ZrPt2Zn in Pmmn, no. 59 by r2SCAN meta-GGA → zz component of the Zr electric-field-gradient tensor in its principal axis system 1.87 ×10²¹ V/m², asymmetry parameter η of the Zr EFG tensor 0.00, Zr NQCC (absolute value) 7.95 MHz, highest nuclear quadrupole resonance frequency of zirconium 2.38 MHz, zz component of the Zn electric-field-gradient tensor in its principal axis system -1.71 ×10²¹ V/m², asymmetry parameter η of the Zn EFG tensor 0.79
Mg2Au5Ga in Pbam, no. 55 by r2SCAN meta-GGA → zz component of the Mg electric-field-gradient tensor in its principal axis system 0.33 ×10²¹ V/m², asymmetry parameter η of the Mg EFG tensor 0.76, Mg NQCC (absolute value) 1.60 MHz, highest nuclear quadrupole resonance frequency of magnesium 0.442 MHz, zz component of the Ga electric-field-gradient tensor in its principal axis system -2.90 ×10²¹ V/m², asymmetry parameter η of the Ga EFG tensor 0.89
Sr2Ni3PdSb4 in P-4m2 by r2SCAN meta-GGA → zz component of the Sr electric-field-gradient tensor in its principal axis system 0.86 ×10²¹ V/m², asymmetry parameter η of the Sr EFG tensor 0.28, Sr NQCC (absolute value) 6.31 MHz, highest nuclear quadrupole resonance frequency of strontium 1.04 MHz, zz component of the Pd electric-field-gradient tensor in its principal axis system 0.86 ×10²¹ V/m², asymmetry parameter η of the Pd EFG tensor 0.00
CsNaHg2F8 in P-1, no. 2 by r2SCAN meta-GGA → zz component of the Cs electric-field-gradient tensor in its principal axis system -10.5 ×10²¹ V/m², asymmetry parameter η of the Cs EFG tensor 0.50, Cs NQCC (absolute value) 0.868 MHz, highest nuclear quadrupole resonance frequency of cesium 0.181 MHz, zz component of the Na electric-field-gradient tensor in its principal axis system 0.38 ×10²¹ V/m², asymmetry parameter η of the Na EFG tensor 0.89